Simulation summary

reaction Si(CH₃)₃-NHSiH₃ + HO₂⁻ (aq, Si-N cleavage, anion O-O bond kept, SiCN cluster model), extra explicit H2O: 3, etchant: 1 mol/L, pathway: direct, no adduct by LC-ωPBE-D3(BJ)/SMD//B3LYP-D4 (remark: this method missed its lab check) => ΔG(separated reactants → reactant complex) at 25 °C 26.4 kJ/mol, ΔG‡ relative to separated reactants (Si-O forming, Si-N breaking, H transfer, 25 °C) 87.6 kJ/mol, Gibbs energy ΔG of the post-reactive complex relative to the reactants at infinite separation (25 °C) 0.3 kJ/mol
Si-O bond breaking by H2O, with assistance from H₃PO₄, in the water-solvated SiH₂(GeH₃)-OH cluster model of SiGe, extra explicit waters: 3, etchant: 1 M, mechanism: associative by PBE0-D3(BJ)/SMD//B3LYP-D4 (remark: this method missed its lab check) => ΔG(separated reactants → reactant complex) at 25 °C 12.7 kJ/mol, G(adduct intermediate) − G(separated reactants) at 25 °C 58.6 kJ/mol, Gibbs energy ΔG of the post-reactive complex relative to the reactants at infinite separation (25 °C) 11.7 kJ/mol
aqueous AlCl₂(H₂O)-OAl(OH)₂(H₂O) + HF + H₃O⁺ reaction (Al–O cleavage, Al₂O₃ cluster model), 3 additional explicit water molecules, 1 M preassociated etchant, incoming ligand binds to the metal first by r²SCAN-D4/SMD//B3LYP-D4 (remark: this method missed its lab check; includes the metal's uptake of water; the metal may hold too few waters; forms with a further bridge, which can be much lower, were left out) => ΔG(separated reactants → reactant complex) at 25 °C -77.8 kJ/mol, activation free energy ΔG‡ from the isolated reactants to TS1 at 25 °C (H transfer with formation of the Al-F bond) -47.6 kJ/mol, ΔG(INT) relative to isolated reactants (bond unbroken, new metal-bound group other than H₂O, T = 25 °C) -103.0 kJ/mol, ΔG‡(TS2) with respect to the separated reactants for Al–O bond scission at 25 °C -61.0 kJ/mol, Gibbs energy ΔG of the post-reactive complex relative to the reactants at infinite separation (25 °C) -71.6 kJ/mol
H₃PO₄-mediated Si–N bond breaking with H₃O⁺ participation in the Si(NHSiH₃)(NH₂)₂-NH₂ cluster model of SiN_x in aqueous media, extra explicit H2O: 3, etchant: 1 mol/L, preassociated, mechanism: associative by ωB97M-V/SMD//B3LYP-D4 (remark: this method missed its lab check) => ΔG(separated reactants → reactant complex) at 25 °C -35.9 kJ/mol, Gibbs free energy of the first transition state (Si-O bond formation) relative to the separated reactants at 25 °C -23.9 kJ/mol, G_rel of the 1st intermediate (adduct, T = 25 °C, referenced to separated reactants) -94.0 kJ/mol, Gibbs energy ΔG of the 2nd intermediate (addition complex) relative to the infinitely separated reactants at 25 °C -94.5 kJ/mol, ΔG‡(TS2) with respect to the separated reactants for Si–N bond scission at 25 °C -62.8 kJ/mol, Gibbs energy ΔG of the post-reactive complex relative to the reactants at infinite separation (25 °C) -161.8 kJ/mol
Hf silicate Hf-O scission by HF₂⁻ (Hf(OSiH₃)₂(OH)-OSiH₃ cluster, aqueous phase), 3 additional explicit water molecules, 1 M etchant, pathway in which the metal first binds the incoming group by ωB97M-V/SMD//B3LYP-D4 (remark: this method missed its lab check; includes the metal's uptake of water; the metal may hold too few waters; forms with a further bridge, which can be much lower, were left out) => ΔG(separated reactants → reactant complex) at 25 °C -50.6 kJ/mol, Gibbs free energy of the first transition state (Hf-F bond formation) relative to the separated reactants at 25 °C -8.0 kJ/mol, ΔG for forming the first intermediate, with the bond unbroken and a new non-water ligand on the metal, from the separate reactants at 25 °C -82.5 kJ/mol, ΔG‡(TS2) with respect to the separated reactants for Hf–F bond formation at 25 °C -51.2 kJ/mol, ΔG(IM2) relative to isolated reactants (bond unbroken, new metal-bound group other than H₂O, T = 25 °C) -114.1 kJ/mol, ΔG(separated reactants → H-transfer TS3) at 25 °C -85.1 kJ/mol
aqueous SiH(OH)₂-SiH₃ + H₃O⁺ reaction (acid hydrolysis of the Si–Si bond in a cluster model of silicon), extra explicit H2O: 3, etchant: 1 mol/L, pathway: direct, no adduct by ωB97M-V/SMD//B3LYP-D4 (remark: this method missed its lab check; probably too high, as the hydronium must stay beside the bond) => ΔG(separated reactants → reactant complex) at 25 °C 30.7 kJ/mol, Gibbs energy of activation Δ‡G at 25 °C referenced to the separated reactants (Si–O bond making, Si–Si bond breaking, 3 hydrogen transfers) 140.8 kJ/mol, Gibbs energy ΔG of the post-reactive complex relative to the reactants at infinite separation (25 °C) -75.2 kJ/mol
aqueous oxidation of the Si-Si bond of SiH(NH2)2-SiH3 (a cluster model of silicon-rich nitride) by peracetic acid, 3 additional explicit water molecules, 1 M etchant, stepwise oxidation by r²SCAN-D4/SMD//B3LYP-D4 (remark: this method missed its lab check) => ΔG(separated reactants → reactant complex) at 25 °C 13.0 kJ/mol, Gibbs free energy of the first transition state (Si-O bond formation) relative to the separated reactants at 25 °C 26.0 kJ/mol, G(adduct intermediate) − G(separated reactants) at 25 °C -24.4 kJ/mol, Gibbs energy of the second transition state relative to the separated reactants, 2 Si-O bonds form, Si-Si breaks and O-O breaks, 25 °C -30.5 kJ/mol, Gibbs energy ΔG of the post-reactive complex relative to the reactants at infinite separation (25 °C) -585.5 kJ/mol
breaking of the Mo-O bond in a cluster model of MoO₃, MoO₂(OH)-OMoO₂OH, on reaction with Cl⁻ in the aqueous phase, 3 additional explicit water molecules, 1 M etchant, pathway in which the metal first binds the incoming group by PBE0-D3(BJ)/SMD//B3LYP-D4 (remark: this method missed its lab check; includes the metal's uptake of water; the metal may hold too few waters; forms with a further bridge, which can be much lower, were left out) => ΔG(separated reactants → reactant complex) at 25 °C -12.7 kJ/mol, Gibbs free energy of the first transition state (Mo-Cl bond formation) relative to the separated reactants at 25 °C 12.2 kJ/mol, ΔG(INT) relative to isolated reactants (bond unbroken, new metal-bound group other than H₂O, T = 25 °C) -18.9 kJ/mol, Gibbs energy ΔG of the post-reactive complex relative to the reactants at infinite separation (25 °C) 3.8 kJ/mol
aqueous Si(SiH₃)₃–F + H₃O⁺ acid hydrolysis reaction (Si–F cleavage, cluster model of Si following a halogen etch), extra explicit H2O: 2, etchant: 1 mol/L, pathway: direct, no adduct by LC-ωPBE-D3(BJ)/SMD//B3LYP-D4 (remark: this method missed its lab check; probably too high, as the hydronium must stay beside the bond) => ΔG(separated reactants → reactant complex) at 25 °C 31.6 kJ/mol, ΔG‡ relative to separated reactants (Si-O forming, Si-F breaking, H transfer, 25 °C) 75.3 kJ/mol, Gibbs energy ΔG of the post-reactive complex relative to the reactants at infinite separation (25 °C) 63.6 kJ/mol
the aqueous cleavage of the Ge-H bond of GeH(SiH3)2-H (a cluster model of SiGe) by NH2O⁻, 3 further explicit waters, etchant at 1 mol/L, direct path with no adduct by LC-ωPBE-D3(BJ)/SMD//B3LYP-D4 (remark: this method missed its lab check) => ΔG(separated reactants → reactant complex) at 25 °C 27.4 kJ/mol, free energy barrier measured from the isolated reactants at 25 °C for forming Ge–O and breaking Ge–H with 2 H transfers 129.3 kJ/mol, Gibbs energy ΔG of the post-reactive complex relative to the reactants at infinite separation (25 °C) 36.7 kJ/mol
the aqueous cleavage of the Si-N bond of Si(NH2)2(OH)-NHSiH3 (a cluster model of silicon nitride) by HF2⁻, no further explicit waters, etchant at 1 mol/L, associative path by DLPNO-CCSD(T)/CBS//B3LYP-D4 plus ωB97M-V/SMD solvation (remark: this method missed its lab check; with so few waters the separated reactants lie too high, so the etchant seems too reactive) => ΔG(separated reactants → reactant complex) at 25 °C 6.6 kJ/mol, Gibbs free energy of the first transition state (Si-F bond formation) relative to the separated reactants at 25 °C 64.8 kJ/mol, G_rel of the 1st intermediate (adduct, T = 25 °C, referenced to separated reactants) -18.0 kJ/mol, G(TS2) − G(separated reactants) for H transfer at 25 °C 51.1 kJ/mol, Gibbs energy ΔG of the 2nd intermediate (addition complex) relative to the infinitely separated reactants at 25 °C 15.1 kJ/mol, Gibbs energy ΔG of the post-reactive complex relative to the reactants at infinite separation (25 °C) -41.9 kJ/mol
Si-H bond breaking of SiH₂(GeH₃)-H, modeling SiGe, by water with the help of H₃PO₄ in aqueous medium, extra explicit H2O: 3, etchant: 1 mol/L, pathway: direct, no adduct by r²SCAN-D4/SMD//B3LYP-D4 (remark: this method missed its lab check) => ΔG(separated reactants → reactant complex) at 25 °C 26.6 kJ/mol, free energy barrier measured from the isolated reactants at 25 °C for forming Si–O and breaking Si–H with 4 H transfers 119.4 kJ/mol, Gibbs energy ΔG of the post-reactive complex relative to the reactants at infinite separation (25 °C) -27.0 kJ/mol
aqueous cleavage of the Si-O bond of Si(OH)3-OAl(OH)3⁻ (a cluster model of a silicate of Al) by HF with H3O⁺, extra explicit H2O: 3, etchant: 1 mol/L, preassociated, mechanism: associative by PBE0-D3(BJ)/SMD//B3LYP-D4 (remark: this method missed its lab check; includes the metal's uptake of water; the metal may hold too few waters; forms with a further bridge, which can be much lower, were left out) => ΔG(separated reactants → reactant complex) at 25 °C -37.6 kJ/mol, Gibbs free energy of the first transition state (Si-F bond formation) relative to the separated reactants at 25 °C 10.2 kJ/mol, G_rel of the 1st intermediate (adduct, T = 25 °C, referenced to separated reactants) 3.0 kJ/mol, ΔG‡ of TS2 (2 H transfers) measured from the separated reactants at 25 °C -7.3 kJ/mol
Ge–Ge bond scission in GeH(GeH₃)₂-GeH₃ (Ge cluster model) by aqueous HF₂⁻ in the presence of NH₄⁺, 3 more waters included explicitly, 1 mol dm⁻³ etchant with its components already associated, proceeds directly with no adduct by LC-ωPBE-D3(BJ)/SMD//B3LYP-D4 (remark: this method missed its lab check) => ΔG(separated reactants → reactant complex) at 25 °C 18.5 kJ/mol, ΔG of the intermediate vs. separated reactants (bond broken, new group bound to the center, 25 °C) 171.0 kJ/mol, Gibbs energy ΔG of the post-reactive complex relative to the reactants at infinite separation (25 °C) 47.8 kJ/mol
the aqueous cleavage of the B-O bond of B(OH)2-OSi(OH)3 (a cluster model of borosilicate glass) by OH⁻, 1 further explicit water, etchant at 1 mol/L, associative path by r²SCAN-D4/SMD//B3LYP-D4 (remark: this method missed its lab check; with so few waters the separated reactants lie too high, so the etchant seems too reactive) => ΔG(separated reactants → reactant complex) at 25 °C -50.1 kJ/mol, free energy of activation from the separated reactants to the first transition state at 25 °C (B–O bond formation with 2 hydrogen transfers) -19.9 kJ/mol, G(adduct intermediate) − G(separated reactants) at 25 °C -53.4 kJ/mol, ΔG‡(TS2) with respect to the separated reactants for B–O bond scission at 25 °C -7.0 kJ/mol, Gibbs energy ΔG of the post-reactive complex relative to the reactants at infinite separation (25 °C) -51.5 kJ/mol